Simulation summary

1. [In(CH3N5)(OH)2(H2O)3]+ (solvent: water), octahedral, singlet, ligand bound by 1 ring N, protonated at ring N; ligand, in any protonation state: 5-aminotetrazolate: ωB97M-V/SMD//B3LYP-D4 with 12 explicit outer waters total intrinsic atomic orbital charge on the outer waters 0.27 e
2. aqueous [Ru(C2HO4)(H2O)5]²⁺ ion, octahedral, doublet, ligand bound by 1 carboxyl O, protonated at carboxyl O; ligand, in any protonation state: oxalate: ωB97M-V/SMD//B3LYP-D4 with 12 explicit outer waters (remark: a structure keeps a stray imaginary mode) total intrinsic atomic orbital charge on the outer waters 0.90 e